Computed values

formula & symmetry & system & theory & remark & result \\
\hline
amorphous SiO2 with 4.1 OH per nm² & - & reaction O-H* + MoCp2H2 → O-MoH(C5H5)2* + H2 (MoCp2H2 = bis(cyclopentadienyl)dihydridomolybdenum) at a full inhibitor layer of bis(dimethylamino)dimethylsilane (bound by SiMe2(NMe2)2 + H* → SiC4H12N* + C2H7N; 2.1 per nm²), less one molecule per cell,, 1.45 nm² cell & HSE06-D3(BJ)//r²SCAN+rVV10 & not checked against measurements; one patch of a glass that a learned potential made; the reference layer relaxed to a lower form; the slab has a lower form & adsorbed-product state energy with respect to the isolated reactants -0.19 eV; reaction energy from the separated reactants to the separated products -0.09 eV \\
cubic boron nitride & F-43m, cubic & Cu interstitial ($\mathrm{Cu_{i}}$), charge state +1, free-carrier scattering neglected, defect concentration 1 × 10²⁰ cm⁻³ & r²SCAN + T-matrix and Boltzmann transport & this method missed its lab check on dopants that give free carriers; the defect's scattering is probably a little low; may not be converged in the phonon mesh & drop in κ$_{lat}$ at room temperature 71 %; 300 K thermal resistivity rise due to defects 3.0 m K/kW \\
adsorbed SiBrI on the Si termination of C49-TiSi$_2$(021) (indexed with a < c < b) & - & - & rev-vdW-DF2 & - & shortest Si(adsorbate)–Si(surface) bond length 2.35 angstrom; shortest Si-Ti distance (adsorbate Si, surface Ti) 2.50 angstrom; shortest I-Si distance (adsorbate I, surface Si) 2.66 angstrom; shortest I-Ti distance (adsorbate I, surface Ti) 2.99 angstrom; r(Br–Si) within the adsorbate 2.25 angstrom; r(Si–I) within the adsorbate 2.94 angstrom \\
gaseous InMe3(NH3) & - & name: amminetrimethylindium & ωB97M-V//ωB97X-D3(BJ) & - & positive-ion energy change on relaxing from the neutral's geometry -1.05 eV \\
reaction Mo(NH3)(Cp)* → Mo(NH2)(Cp)* + H* on Mo/N-terminated β-Mo2N(001) & - & - & harmonic transition-state theory on rev-vdW-DF2 & this method missed its lab check on barriers & base-10 logarithm of the forward reaction rate constant in s⁻¹ at 200 °C 12.1; base-10 logarithm of the forward reaction rate constant in s⁻¹ at 300 °C 12.2; base-10 logarithm of the forward reaction rate constant in s⁻¹ at 400 °C 12.2; log10 of the site-normalized backward rate constant in s⁻¹ at unit coverages, 300 °C -0.8 \\
Co at a (11-24)[1-100] STGB in hcp Ru & - & occupying Ru lattice sites, 1.55 solutes per nm² & PBEsol + Landauer transport & the same calculation in r2SCAN missed its lab check on pure metals' clean boundaries; what a magnetic solute adds depends strongly on the functional; the functionals differ on the solute's moment; may not be converged; its magnetic state is unsure & increase in resistance-area product over the clean boundary -0.010 fΩ m²; specific resistance 0.731 fΩ m²; mean electron reflection probability 56.2 %; areal Landauer conductance 0.7683 ×10¹⁵ S/m² \\
CoSi$_2$(111) (bare, Si-Co-Si termination) & - & reaction Hf(NMe2)4 → Hf(NMe2)3* + NMe2* (Hf(NMe2)4 = tetrakis(dimethylamido)hafnium), A = 1.10 nm² per cell & RPBE//r²SCAN+rVV10 & r2SCAN+rVV10 missed its lab check on barriers; crowded by its periodic images & activation barrier relative to the adsorbed state 0.48 eV; E$_{TS}$ relative to the separated reactants 0.40 eV \\
CH$_3$CH$_2$CHCH$_2$/Ir(111) & - & - & optB88-vdW//rev-vdW-DF2 & the same calculation in rev-vdW-DF2 missed its lab check & adsorbate binding energy (negative = attractive) -1.41 eV; formation energy w.r.t. CH$_4$(g) + H$_2$(g) 2.03 eV \\
a-InGaZnO$_4$ (cooling rate 270 K/ps) & - & Zn atom (neighbours O at 1.90, 2.00 and 2.04 Å; H at 1.66 Å; nearest metal Ga at 2.80 Å; 1.66 Å from the defect) at an O vacancy holding one H (charge -1; as H on metal; the missing O was bonded to 1 In and 3 Zn; nearest metals In at 1.6 Å, In at 1.8 Å, Zn at 2.0 Å, Zn at 3.6 Å and In at 3.9 Å) & LAK on r²SCAN geometries & such values missed their lab check; a learned potential made the glass; metals trap two of the electrons, and in HSE06 such forms are almost never as stable as charge +1; includes a lasting rearrangement of the glass & QCC C_Q for Zn-67 -21.5 MHz; asymmetry parameter η of the electric field gradient tensor 0.42 \\
SiGe (F-43m) with Al on 1.56% of the Ge sites (3.7×10²⁰ cm⁻³) & - & ordered alloy, periodic array of neutral dopants, at the undoped r2SCAN lattice, no spin-orbit coupling & LAK on r²SCAN geometries & the same calculation in HSE06 missed its lab check & theoretical doping-induced band gap change between the host-like band edges -0.037 eV \\
Hf–O bond scission in Hf(OH)$_2$F-OHf(OH)$_3$, a molecular model of HfO$_2$, via acidic hydrolysis with H$_3$O⁺ in water & - & 3 additional explicit water molecules, 1 M etchant, hydrolysis & ωB97M-V/C-PCM//B3LYP-D4 & this method missed its lab check; includes the metal's uptake of water; the metal may hold too few waters; forms with a further bridge, which can be much lower, were left out & G(reactant complex) − G(separated reactants) at 25 °C -186.8 kJ/mol; free energy barrier to Hf–O bond breaking measured from the isolated reactants at 25 °C -116.1 kJ/mol; ΔG of the product complex vs. separated reactants (25 °C) -131.9 kJ/mol \\
CuAu-I ordered In$_{0.5}$Ga$_{0.5}$As & P-4m2, tetragonal & vacant Ga site (VGa), total magnetic moment 1 μB for q = -2 and 0 μB for q = -3 & DD-r²SCAN & such values missed their lab check & E$_{opt}$ (vertical), electron photoionization to the conduction band from charge -3 0.18 eV; E$_{em}$ for hole capture at q = -3 (vertical, if radiative) 0.47 eV \\
TiO$_2$ (anatase, 16 f.u.) with 1 of the Ti sites occupied by Zn and 1 of the O sites vacant & - & stress-free, lowest-energy arrangement identified & HSE06 on r²SCAN+rVV10 geometries & the same calculation in r2SCAN+rVV10 missed its lab check; these methods wrongly put other TiO2 phases below rutile & energy relative to rutile -68.3 meV per formula unit \\
loss of a C atom from CCO* to the Rh(111) surface, leaving CO* + C* & - & - & harmonic transition-state theory on r²SCAN+rVV10//rev-vdW-DF2 & the same calculation in rev-vdW-DF2 missed its lab check on barriers; the slab's lower magnetic state isn't used & base-10 logarithm of the forward reaction rate constant in s⁻¹ at 200 °C 8.7; base-10 logarithm of the forward reaction rate constant in s⁻¹ at 300 °C 9.4; base-10 logarithm of the forward reaction rate constant in s⁻¹ at 400 °C 9.9; log10 of the site-normalized backward rate constant in s⁻¹ at unit coverages, 300 °C 1.0 \\
monoclinic HfO2 & P21/c & interstitial Au, net spin 1 μB at charge 0 and 0 μB at charge -1 & HSE06 & one charge is never the lowest (negative U); one vibration describes it poorly; such values missed their lab check & Huang–Rhys factor in charge state 0, starting from the geometry of charge state -1 67; effective vibrational quantum ħΩ at charge 0 along the generalized coordinate Q between charge states 0 and -1 21 meV; Huang–Rhys factor in charge state -1, starting from the geometry of charge state 0 49; effective vibrational quantum ħΩ at charge -1 along the generalized coordinate Q between charge states 0 and -1 20 meV; spectral width of the emission at T = 0 K (e⁻ capture, initial q = 0) 0.39 eV \\
the gas-phase reaction ZnMe(hmds) → ZnMe + hmds & - & hmds: bis(trimethylsilyl)amido & a collision-limit estimate on ωB97M-V//PBE0-D3(BJ) & not checked against measurements; unsure, as CCSD(T) disagrees & log10 of the upper limit to the high-pressure-limit rate constant (s⁻¹) at 200 °C -24.3; log10 of the upper limit to the high-pressure-limit rate constant (s⁻¹) at 300 °C -16.7; log10 of the upper limit to the high-pressure-limit rate constant (s⁻¹) at 400 °C -11.3 \\
cubic ruthenium monoaluminide & Pm-3m, cubic & (2 2 -1) face, unreconstructed, vicinal to (110), second most stable step-edge termination (PBEsol, mid-range chemical potentials), lowest-coordinated atom 7-fold Ru, deficit of 0.5 Al atoms per period relative to bulk plus terraces & PBEsol & not checked against measurements & work function φ 4.8 eV \\
layer of adsorbed NO on silicon-terminated Mo$_5$Si$_3$ (110) & - & in-plane cell area 1.01 nm² & RPBE//rev-vdW-DF2 & not checked against measurements; the surface itself rearranges; at best metastable in rev-vdW-DF2 & integral adsorption energy per adsorbate at 11.9 nm⁻² (negative if bound) -0.93 eV; integral adsorption energy per adsorbate at 14.9 nm⁻² (negative if bound) -0.67 eV \\
the reaction Mo(CH2CHCH2)Cp(CO)* → MoCp(CO)* + CH2CHCH2* on Mo(110) & - & - & harmonic transition-state theory on optB88-vdW//rev-vdW-DF2 & the same calculation in rev-vdW-DF2 missed its lab check on barriers; close to its periodic image, so may depend on the cell's size & log10 of the site-normalized backward rate constant in s⁻¹ at unit coverages, 300 °C 7.2 \\
CdSe & P63mc & Be on Cd's site at the I2 stacking fault on (0001), charge 0 & r²SCAN (VASP) & - & beryllium Bader net charge at the nearest site to the fault plane 1.6 e; distance from Be on the site closest to the fault plane to its nearest Se neighbor 2.304 angstrom; Be off-site displacement (site nearest the fault plane) 0.01 angstrom; QTAIM charge of Be at a site remote from the fault 1.6 e; smallest beryllium–selenium separation well away from the fault 2.311 angstrom; off-site shift Δr(Be) at a site remote from the fault 0.01 angstrom \\
N vacancy in the interfacial region of pseudomorphic Al$_{0.25}$Ga$_{0.75}$N on GaN(0001) & - & depth 3.6 Å in GaN, interface 2 = N-polar (000-1) GaN meeting Al$_{0.25}$Ga$_{0.75}$N, 4 Ga nearest neighbours & r2SCAN & one site in one model; one charge is only metastable; the same calculation in HSE06 missed its lab check & trap energy E$_T$ − E$_V$ for the +3/+2 transition, with respect to the GaN valence band -0.06 eV; trap energy E$_T$ − E$_V$ for the +3/+1 transition, with respect to the GaN valence band -0.09 eV; trap energy E$_T$ − E$_V$ for the +2/+1 transition, with respect to the GaN valence band -0.11 eV; trap energy E$_T$ − E$_V$ for the +1/0 transition, with respect to the GaN valence band 2.41 eV; trap energy E$_T$ − E$_V$ for the 0/-1 transition, with respect to the GaN valence band 2.57 eV \\
pre-reactive complex of NH$_3$ and Si(O)(OSiH$_3$)$_2$ leading to Si(OH)(NH$_2$)(OSiH$_3$)$_2$ in the gas phase & - & singlet; second reactant: a molecular model of a silanone, which is an Si=O; surface modeled: silica & r²SCAN-D4//ωB97X-D3(BJ) & not checked against measurements & 298 K enthalpy referenced to the isolated reactants -138.1 kJ/mol \\
amorphous In-Ga-Zn oxide (In:Ga:Zn = 1:1:4) & - & Zn atom (bonded to 4 O; 3.94 Å from the defect) at interstitial H (charge -1; as a hydroxyl; nearest metals Zn at 2.5 Å, Zn at 2.6 Å, In at 2.7 Å, In at 2.8 Å and Zn at 2.9 Å) & r2SCAN & not checked against measurements; a learned potential made the glass; it may ionize in a larger cell; metals trap two of the electrons, and in HSE06 such forms are almost never as stable as charge +1; without the cell's charged background, about 0.2 eV higher per unit of positive charge; with the core hole its sign may differ & initial-state zinc 1s core-electron binding energy minus its mean value in the film without defects -0.01 eV; initial-state Zn 1s core-level shift (CLS) from the same atom's binding energy in the pristine structure 0.04 eV \\
the gas-phase ligand exchange Pt(acac)2 + Si2H6 → PtH(acac) + CH3C(O)CHC(CH3)OSiH2SiH3 & - & acac: acetylacetonate & ωB97M-V//ωB97X-D3(BJ) & not checked against measurements & TS enthalpy at 298 K relative to separated reactants (singlet pathway, step 2 of 2) 46.4 kJ/mol \\